the reaction MoO2Cl2* → MoO2Cl* + Cl* on Si-terminated tetragonal MoSi2(112) precovered with 7.3 O per nm², 1.24 nm² cell by optB88-vdW//rev-vdW-DF2 (remark: the same calculation in rev-vdW-DF2 missed its lab check on clean surfaces' barriers; the surface itself rearranges; an adsorbed state may be short-lived; it may split as it lands; the layer has a lower arrangement that the search missed; may include a further rebuilding of the surface) → reaction barrier measured from the adsorbed reactant 0.15 eV
(10-14) twin boundary in corundum Al2O3 by r2SCAN meta-GGA (remark: not checked against measurements) → E_GB 1.953 J/m2, ΔV/A 0.11 angstrom